PBE+D3(BJ) gives TiHf2Se6 (space group #164) (remark: doubtful) a density of states within about 0.2 eV of the Fermi level of 0.150 states/eV per atom.